Simulation summary

Compound	Symmetry	System	Theory	Remark	Result
wurtzite AlN	P6_3mc	hydrogen interstitial adjacent to substitutional hafnium on the aluminum site, charge +1, spin 1/2, about Cs symmetry, nucleus: Al with 4 N at 1.88 to 1.90 Å, 3.63 Å from the atom with the most spin	HSE06	this charge is never the stable one; the sign means little, as η is near 1	quadrupole coupling eQVzz/h of ²⁷Al 1.70 MHz; field-gradient asymmetry η 0.94
reaction Ni(Cp)* → Ni* + (Cp)* on Al-terminated NiAl(100)	-	-	harmonic transition-state theory on RPBE//rev-vdW-DF2	a much lower path may exist; the saddle is mainly another motion than the bond's breaking	log10 of the forward rate constant in s⁻¹ (200 °C) 1.0; log10 of the forward rate constant in s⁻¹ (300 °C) 3.0; log10 of the forward rate constant in s⁻¹ (400 °C) 4.4; log10 of the backward rate constant in s⁻¹ (300 °C, per site at unit coverages) 5.1
reaction NH* + O* → OH* + N* on Al/Cu-terminated η2-CuAl(001) (axes b < c < a)	-	-	RPBE//rev-vdW-DF2	-	activation barrier from the separately adsorbed reactants 1.54 eV
pristine Pt(111)	-	O atom (bonded to C, and to Pt of the surface; accepting an H bond from O) of intact adsorbed acetylacetone (enol), adsorbate coverage of 0.94 per nm²	r2SCAN ΔSCF on r2SCAN+rVV10 geometries	not checked against measurements	core-level O 1s binding-energy shift (relative to O bonded to C in gaseous Hacac, after adding the adsorbate-free surface's work function) -1.20 eV; initial-state part of the O 1s shift (relative to O bonded to C in gaseous Hacac, after adding the adsorbate-free surface's work function) 2.00 eV; final-state (screening) part of the O 1s shift (relative to O bonded to C in gaseous Hacac, after adding the adsorbate-free surface's work function) -3.20 eV